Simulation summary

Tm₁₁S₁₄ (P1̄) was studied in r²SCAN, where its current spin polarization (I_maj − I_min)/(I_maj + I_min) equals 0.00 %, its lowest intraband plasma frequency over all polarization directions equals 3.07 eV, its highest Drude plasma frequency along any direction equals 3.61 eV, its ρλ figure of merit equals 26.3 10⁻¹⁶ Ω m², its resistivity times electron mean free path along the axis where the product is smallest equals 23.5 10⁻¹⁶ Ω m² and its resistivity–mean free path product along the least favorable axis equals 31.3 10⁻¹⁶ Ω m². TlBi3Te2I6 (C2) was studied in r2SCAN+rVV10, where its computed minimum direct energy gap equals 1.68 eV. AuSbTe (C2/c) (temperature: 300) was studied in Boltzmann equation in r2SCAN+rVV10, where its mean κ_lat at T = 300 K obtained by solving the phonon Boltzmann equation with r2SCAN force constants equals 2.37 W/m-K, its minimum principal component of κph(300 K) from the BTE at the r²SCAN level equals 1.29 W/m-K, its r2SCAN Boltzmann-transport lattice thermal conductivity anisotropy (highest/lowest direction) at 300 K equals 2.53, its average phonon linewidth-to-frequency ratio at 300 K from the Boltzmann transport equation with r2SCAN equals 1.10 % and its fraction of the phonon thermal conductivity carried by interband tunneling at 300 K (r2SCAN BTE) equals 2.93 %. The (02-21) surface of SnO (R-3) was studied in r²SCAN, where its γ_surf equals 0.29 J/m2. Within the bands' velocities (r2SCAN, with PBEsol's spin-orbit correction), Ta₂CAs (P6₃/mmc) is found to have a plasma energy ħω_p calculated with r2SCAN, including any SOC shift of 5.27 eV. 3R-Ta₂CS₂ (R3̄m) was studied in vdW-DF-cx, where its E_f equals -1.03 eV per atom. Sn₂Cu₂SrTe₄ (Cm) was studied in HSE06, where its computed minimum direct energy gap equals 0.62 eV. Ge₃Se₂S (P2₁/m) was studied in r2SCAN+rVV10, where its calculated density equals 4.42 g cm⁻³, its formation energy with respect to competing phases equals 31 meV atom⁻¹, its crystal binding energy relative to isolated atoms equals 3.67 eV per atom and its density of states at the Fermi energy equals 0.06 per eV per atom. Within HSE06, of the electrons alone, at long wavelengths, Sn2B3N3F4 (P1) is found to have a refractive index anisotropy (Δn) of 0.257 and a refractive index n of 1.705. the Ga₂ZnPt₂(022̄1) surface (P3̄m1) was studied in r²SCAN, where its work function Φ equals 4.44 eV. Within r²SCAN, the ordered Hf₀.₄Zr₀.₆B₂(101̄3) surface (P6/mmm) is found to have a γ_surf of 3.45 J/m2. When CdTe (F-43m) is measured, the band gap is 1.43 eV (zincblende, 298 K). Within HSE06, zinc-blende CdTe (F-43m) is found to have a computed band gap of 1.49 eV. Within r²SCAN, InSb₂Se₄Cl (C2/m) is found to have an E_f of -0.56 eV per atom. Cd₂YCsTe₄ (C2/m) was studied in G0W0@r2SCAN (with r2SCAN's spin-orbit coupling added), where its computed Eg^dir (G0W0+SOC) equals 2.81 eV and its computed direct QP gap minus fundamental QP gap (G_0W_0, SOC included) equals 0.08 eV. Within Boltzmann equation in PET-MAD, on a structure that the potential relaxed and DFT didn't, TiGe2O6 (P-31m) (temperature: 300, grain: 20) is found to have a coherence (tunnelling) conductivity normalised to total κL at 300 K (BTE, MLIP force constants) of 5.05 %, a proportion of heat-carrying phonon scattering due to 4-phonon interactions at 300 K (Peierls-Boltzmann equation, machine-learning force field) of 3.4 %, a phonon mean free path at 50% cumulative lattice thermal conductivity at 300 K (BTE, machine-learning potential) of 22.0 nm, a lattice thermal conductivity along the a axis at 300 K from the Boltzmann transport equation with a machine learning interatomic potential of 11.93 W/m-K, a lattice thermal conductivity along the b axis at 300 K from the Boltzmann transport equation with a machine-learning potential of 11.93 W/m-K and a lattice contribution to the c-axis thermal conductivity at 300 K from Boltzmann transport theory with a machine learning potential (MLP) of 11.44 W/m-K. InPt₆Sc (Fm3̄m) was studied in r²SCAN, where its B0 equals 219 GPa. Ga₂InN₃ (Cc) was studied in r2SCAN+rVV10, where its atomic volume equals 12.6 Å3/atom. TiScN₂ (R3̄m) was studied in r²SCAN, where its resistivity ρ at 300 K equals 15.3 μΩ·cm. MgNaCl₃ (Pnma) (temperature: 300) was studied in r²SCAN, where its c-axis lattice thermal conductivity at 300 K from the Boltzmann transport equation with r2SCAN equals 1.21 W/m-K. AuLa₂Si₃ (P6̄m2) was studied in r²SCAN, where its E_f equals -0.83 eV per atom. Within HSE06, Ga₂HgTe₂ (P6̄m2) is found to have a computed band gap of 1.00 eV. the BiInLaSb(111) surface (C2/m) was studied in r2SCAN+rVV10 (remark: perhaps lowered by a distortion), where its γ_surf equals 0.74 J/m2. Ru₂Fe₈TiSi₉ (R3̄m) (spin-orbit: if heavy) was studied in anisotropic Eliashberg theory in r2SCAN, where its anisotropic Eliashberg Tc with the r2SCAN functional (incl. SOC correction, if any) equals 0.0 K. Al₁₅Sc₂Li₃ (R3̄m) was studied in r²SCAN, where its calculated density equals 2.58 g cm⁻³, its formation energy with respect to competing phases equals 13 meV atom⁻¹, its crystal binding energy relative to isolated atoms equals 3.57 eV per atom and its density of states at the Fermi energy equals 0.27 per eV per atom.